InGeSe3 (P-31m), temperature: 600, bands: hse06, doping: 19; Boltzmann transport at a constant relaxation time (r²SCAN's bands fitted to HSE06's, with spin-orbit coupling); Seebeck coefficient at 600 K and a hole concentration of 10¹⁹ cm⁻³ in the constant relaxation time approximation 476 uV/K; conductivity mass of holes (p = 10¹⁹ cm⁻³, T = 600 K) 0.90 m₀; Fermi surface complexity factor at a hole concentration of 10¹⁹ cm⁻³ and 600 K 3.4; p-type PF_max (600 K, τ = 10 fs) 32.9 μW/(cm K²); (S²σ)_max for hole doping along the highest-PF axis (CRTA, τ = 10 fs, T = 600 K) 45.9 μW/(cm K²); p-type PF_best/PF_worst at 600 K and the optimal doping for the best axis 1.8
Si2TeSe2 (Cc), temperature: 600, bands: hse06, doping: 19; Boltzmann transport at a constant relaxation time (r²SCAN's bands fitted to HSE06's, with spin-orbit coupling); Seebeck coefficient at 600 K and a hole concentration of 10¹⁹ cm⁻³ in the constant relaxation time approximation 452 uV/K; conductivity mass of holes (p = 10¹⁹ cm⁻³, T = 600 K) 1.19 m₀; Fermi surface complexity factor at a hole concentration of 10¹⁹ cm⁻³ and 600 K 1.7; p-type PF_max (600 K, τ = 10 fs) 20.5 μW/(cm K²); (S²σ)_max for hole doping along the highest-PF axis (CRTA, τ = 10 fs, T = 600 K) 30.7 μW/(cm K²); p-type PF_best/PF_worst at 600 K and the optimal doping for the best axis 7.1
monoclinic Cu2Sr4O7 (P2_1/c), temperature: 600, bands: hse06, doping: 19; Boltzmann transport at a constant relaxation time (r²SCAN's bands fitted to HSE06's, with spin-orbit coupling); Seebeck coefficient at 600 K and a hole concentration of 10¹⁹ cm⁻³ in the constant relaxation time approximation 526 uV/K; conductivity mass of holes (p = 10¹⁹ cm⁻³, T = 600 K) 4.65 m₀; Fermi surface complexity factor at a hole concentration of 10¹⁹ cm⁻³ and 600 K 0.5; p-type PF_max (600 K, τ = 10 fs) 10.0 μW/(cm K²); (S²σ)_max for hole doping along the highest-PF axis (CRTA, τ = 10 fs, T = 600 K) 17.2 μW/(cm K²); p-type PF_best/PF_worst at 600 K and the optimal doping for the best axis 2.9
stannite CdCu2SiTe4 (I-42m), temperature: 600, bands: hse06, doping: 19; Boltzmann transport at a constant relaxation time (r²SCAN's bands fitted to HSE06's, with spin-orbit coupling); Seebeck coefficient at 600 K and a hole concentration of 10¹⁹ cm⁻³ in the constant relaxation time approximation 341 uV/K; conductivity mass of holes (p = 10¹⁹ cm⁻³, T = 600 K) 0.47 m₀; Fermi surface complexity factor at a hole concentration of 10¹⁹ cm⁻³ and 600 K 1.8; p-type PF_max (600 K, τ = 10 fs) 16.2 μW/(cm K²); (S²σ)_max for hole doping along the highest-PF axis (CRTA, τ = 10 fs, T = 600 K) 16.4 μW/(cm K²); p-type PF_best/PF_worst at 600 K and the optimal doping for the best axis 1.0
orthorhombic RhLaSe3 (Pnma), temperature: 600, bands: hse06, doping: 19; Boltzmann transport at a constant relaxation time (r²SCAN's bands fitted to HSE06's, with spin-orbit coupling); Seebeck coefficient at 600 K and a hole concentration of 10¹⁹ cm⁻³ in the constant relaxation time approximation 313 uV/K; conductivity mass of holes (p = 10¹⁹ cm⁻³, T = 600 K) 0.58 m₀; Fermi surface complexity factor at a hole concentration of 10¹⁹ cm⁻³ and 600 K 1.0; p-type PF_max (600 K, τ = 10 fs) 10.0 μW/(cm K²); (S²σ)_max for hole doping along the highest-PF axis (CRTA, τ = 10 fs, T = 600 K) 19.0 μW/(cm K²); p-type PF_best/PF_worst at 600 K and the optimal doping for the best axis 5.1
tetragonal AlInCu2S4 (I-4), temperature: 600, bands: hse06, doping: 19; Boltzmann transport at a constant relaxation time (r²SCAN's bands fitted to HSE06's, with spin-orbit coupling); Seebeck coefficient at 600 K and a hole concentration of 10¹⁹ cm⁻³ in the constant relaxation time approximation 542 uV/K; conductivity mass of holes (p = 10¹⁹ cm⁻³, T = 600 K) 1.31 m₀; Fermi surface complexity factor at a hole concentration of 10¹⁹ cm⁻³ and 600 K 4.2; p-type PF_max (600 K, τ = 10 fs) 51.6 μW/(cm K²); (S²σ)_max for hole doping along the highest-PF axis (CRTA, τ = 10 fs, T = 600 K) 57.0 μW/(cm K²); p-type PF_best/PF_worst at 600 K and the optimal doping for the best axis 1.2
tetragonal BeAg2SiTe4 (I-4), temperature: 600, bands: hse06, doping: 19; Boltzmann transport at a constant relaxation time (r²SCAN's bands fitted to HSE06's, with spin-orbit coupling); Seebeck coefficient at 600 K and a hole concentration of 10¹⁹ cm⁻³ in the constant relaxation time approximation 324 uV/K; conductivity mass of holes (p = 10¹⁹ cm⁻³, T = 600 K) 0.48 m₀; Fermi surface complexity factor at a hole concentration of 10¹⁹ cm⁻³ and 600 K 1.5; p-type PF_max (600 K, τ = 10 fs) 21.7 μW/(cm K²); (S²σ)_max for hole doping along the highest-PF axis (CRTA, τ = 10 fs, T = 600 K) 22.3 μW/(cm K²); p-type PF_best/PF_worst at 600 K and the optimal doping for the best axis 1.1
monoclinic SiTeS (P2_1/c), temperature: 600, bands: hse06, doping: 19; Boltzmann transport at a constant relaxation time (r²SCAN's bands fitted to HSE06's, with spin-orbit coupling); Seebeck coefficient at 600 K and a hole concentration of 10¹⁹ cm⁻³ in the constant relaxation time approximation 557 uV/K; conductivity mass of holes (p = 10¹⁹ cm⁻³, T = 600 K) 5.35 m₀; Fermi surface complexity factor at a hole concentration of 10¹⁹ cm⁻³ and 600 K 0.6; p-type PF_max (600 K, τ = 10 fs) 12.0 μW/(cm K²); (S²σ)_max for hole doping along the highest-PF axis (CRTA, τ = 10 fs, T = 600 K) 20.4 μW/(cm K²); p-type PF_best/PF_worst at 600 K and the optimal doping for the best axis 2.8
Lu3Au3Sb4 (I-43d), temperature: 600, bands: hse06, doping: 19; Boltzmann transport at a constant relaxation time (r²SCAN's bands fitted to HSE06's, without spin-orbit coupling); Seebeck coefficient at 600 K and a hole concentration of 10¹⁹ cm⁻³ in the constant relaxation time approximation 523 uV/K; conductivity mass of holes (p = 10¹⁹ cm⁻³, T = 600 K) 0.88 m₀; Fermi surface complexity factor at a hole concentration of 10¹⁹ cm⁻³ and 600 K 6.0; p-type PF_max (600 K, τ = 10 fs) 54.5 μW/(cm K²); (S²σ)_max for hole doping along the highest-PF axis (CRTA, τ = 10 fs, T = 600 K) 54.5 μW/(cm K²); p-type PF_best/PF_worst at 600 K and the optimal doping for the best axis 1.0
trigonal Ir2CaP2 (P3_221), temperature: 600, bands: hse06, doping: 19; Boltzmann transport at a constant relaxation time (r²SCAN's bands fitted to HSE06's, with spin-orbit coupling); Seebeck coefficient at 600 K and a hole concentration of 10¹⁹ cm⁻³ in the constant relaxation time approximation 492 uV/K; conductivity mass of holes (p = 10¹⁹ cm⁻³, T = 600 K) 1.39 m₀; Fermi surface complexity factor at a hole concentration of 10¹⁹ cm⁻³ and 600 K 2.5; p-type PF_max (600 K, τ = 10 fs) 29.7 μW/(cm K²); (S²σ)_max for hole doping along the highest-PF axis (CRTA, τ = 10 fs, T = 600 K) 56.3 μW/(cm K²); p-type PF_best/PF_worst at 600 K and the optimal doping for the best axis 3.5
CdAlSbTe (R3m), temperature: 600, bands: hse06, doping: 19; Boltzmann transport at a constant relaxation time (r²SCAN's bands fitted to HSE06's, with spin-orbit coupling); Seebeck coefficient at 600 K and a hole concentration of 10¹⁹ cm⁻³ in the constant relaxation time approximation 313 uV/K; conductivity mass of holes (p = 10¹⁹ cm⁻³, T = 600 K) 0.47 m₀; Fermi surface complexity factor at a hole concentration of 10¹⁹ cm⁻³ and 600 K 1.3; p-type PF_max (600 K, τ = 10 fs) 15.6 μW/(cm K²); (S²σ)_max for hole doping along the highest-PF axis (CRTA, τ = 10 fs, T = 600 K) 16.6 μW/(cm K²); p-type PF_best/PF_worst at 600 K and the optimal doping for the best axis 1.2